At the DFT (r2SCAN) level, a Br_i center in Ti-Al compound TiAl3 (space group I4/mmm, no. 139) (Br on the Al site with the host atom pushed off it, p(Br2) = 1 bar, assuming no compound formation) (remark: not checked against measurements) shows a log10 of the bromine solubility (atoms per host atom) at 100 °C of -67.4, a log10 of the bromine solubility (atoms per host atom) at 400 °C of -39.2 and a log10 of the bromine solubility (atoms per host atom) at 800 °C of -26.0.